First-principles data

SevenNet-0+D3(BJ) (machine-learned potential) gives a 2D sheet of Sb4PTe5 (pair in the far arrangement) an energy of the pair relative to the two isolated defects of -0.057 eV.

SevenNet-l3i5 (machine-learned potential) predicts that Mg8O7N (I4/mmm) (pair in the far arrangement) has an energy of the pair relative to the two isolated defects of 0.409 eV.

r²SCAN+D3(BJ) gives Li8BC7 (Fmm2) (closely spaced dopants) (remark: doubtful: it includes the strain energy of another functional's geometry) an energy of the pair relative to the two isolated defects of -0.672 eV.

PET-OMAD-S (machine-learned potential) predicts that Si7P (R-3m) (pair in the far arrangement) has an energy of the pair relative to the two isolated defects of 0.218 eV.

DFT (PBE) gives Si6BiGe5 (P1) (closely spaced dopants) (remark: doubtful: it includes the strain energy of another functional's geometry) an energy of the pair relative to the two isolated defects of 0.074 eV.

MACE-MPA-0 (machine-learned potential) predicts that Zn15P2S13 (P1) (pair in the far arrangement) has an energy of the pair relative to the two isolated defects of 0.045 eV.

PET-OMat-S (machine-learned potential) predicts that Ge15P (Fmm2) (middle impurity pair) has an energy of the pair relative to the two isolated defects of 0.181 eV.

DFT-LDA gives Sn6Al2Si13Ge21 (Cm) (close pair) (remark: doubtful: it includes the strain energy of another functional's geometry) an energy of the pair relative to the two isolated defects of 0.335 eV.

DFT (PBEsol) predicts that Y7TiN8 (Fmm2) (closely spaced dopants) (remark: doubtful) has an energy of the pair relative to the two isolated defects of 0.092 eV.

r2SCAN meta-GGA predicts that In2Ga9GeAs12 (Cm) (closely spaced dopants) has an energy of the pair relative to the two isolated defects of -0.008 eV.

MACE-MPA-0 (machine-learned potential) predicts that Ge3Si8P (Cm) (close pair) has an energy of the pair relative to the two isolated defects of 0.376 eV.

MACE-MPA-0 (machine-learned potential) gives Ga2B4GeP5 (Cm) (closely spaced dopants) an energy of the pair relative to the two isolated defects of 0.247 eV.

PET-OMat-S (machine-learned potential) gives Ru7Au (C2/c) (middle impurity pair) an energy of the pair relative to the two isolated defects of -0.187 eV.

DFT (PBE) predicts that Si9C8N (Cm) (closely spaced dopants) (remark: doubtful: it includes the strain energy of another functional's geometry) has an energy of the pair relative to the two isolated defects of 0.180 eV.

revPBE gives Zr2Mo2S7Br (Cm) (pair in the far arrangement) (remark: doubtful: it includes the strain energy of another functional's geometry) an energy of the pair relative to the two isolated defects of 1.160 eV.

DFT-LDA predicts that Al7SnSe6S2 (Cm) (pair in the far arrangement) (remark: doubtful: it includes the strain energy of another functional's geometry) has an energy of the pair relative to the two isolated defects of 0.001 eV.

PET-OMat-S (machine-learned potential) gives ZrSn3AsTe7 (Cm) (close pair) (remark: doubtful: the cells may differ in a second way, such as a distortion that only some of them made, so their differences needn't come from the stated change) an energy of the pair relative to the two isolated defects of -1.864 eV.

r2SCAN meta-GGA predicts that Tl6SeI5 (P1) (middle impurity pair) (remark: doubtful: it includes the strain energy of another functional's geometry) has an energy of the pair relative to the two isolated defects of -0.745 eV.

r2SCAN meta-GGA gives Sr3Mg5AlSb6 (C2/m) (closely spaced dopants) (remark: doubtful: it includes the strain energy of another functional's geometry) an energy of the pair relative to the two isolated defects of -0.156 eV.

PET-OMAD-S+D3(BJ) (machine-learned potential) gives W4PS5Se2 (P3m1) (closely spaced dopants) an energy of the pair relative to the two isolated defects of 0.217 eV.

r2SCAN meta-GGA gives In2Sc2Cd2O7N (Pm) (middle pair) (remark: doubtful: it includes the strain energy of another functional's geometry) an energy of the pair relative to the two isolated defects of 0.106 eV.

DFT (PBEsol) predicts that Ge11AsSi4 (Cm) (closely spaced dopants) (remark: doubtful) has an energy of the pair relative to the two isolated defects of 0.020 eV.

DFT (PBE) predicts that Ge3Si3SeN7 (R3) (pair in the far arrangement) (remark: doubtful: it includes the strain energy of another functional's geometry) has an energy of the pair relative to the two isolated defects of 0.044 eV.

r2SCAN meta-GGA gives Sn2Re2AsS7 (P3m1) (close pair) (remark: doubtful: it includes the strain energy of another functional's geometry) an energy of the pair relative to the two isolated defects of 0.148 eV.

DFT (PBE) predicts that Na4Cu2Ti2S7Cl (P3m1) (far pair) (remark: doubtful: it includes the strain energy of another functional's geometry) has an energy of the pair relative to the two isolated defects of -1.679 eV.

r²SCAN+SOC gives W9Ga2Si16 (P1) (middle impurity pair) (remark: doubtful: it includes the strain energy of another functional's geometry) an energy of the pair relative to the two isolated defects of 0.147 eV.

r2SCAN meta-GGA predicts that Si6CN7 (P1) (closely spaced dopants) (remark: doubtful: it includes the strain energy of another functional's geometry) has an energy of the pair relative to the two isolated defects of -0.267 eV.

PET-OMat-S (machine-learned potential) gives Y2Sc2Si2O9F (P1) (middle impurity pair) an energy of the pair relative to the two isolated defects of 1.651 eV.

PBE+D3(BJ) predicts that B9GeAl2Sb12 (Cm) (pair in the far arrangement) (remark: doubtful: it includes the strain energy of another functional's geometry) has an energy of the pair relative to the two isolated defects of -0.281 eV.

SevenNet-0 (machine-learned potential) predicts that In8RuP6As3 (Cm) (far pair) has an energy of the pair relative to the two isolated defects of -0.191 eV.

PET-MAD-S 1.6 (machine-learned potential) predicts that CdIn6As4Sb3 (P1) (closely spaced dopants) has an energy of the pair relative to the two isolated defects of 0.205 eV.

AM05 predicts that ordered Zn8GaSe1.5S3Te4.5 (P1) (middle impurity pair) (remark: doubtful: it includes the strain energy of another functional's geometry) has an energy of the pair relative to the two isolated defects of -0.283 eV.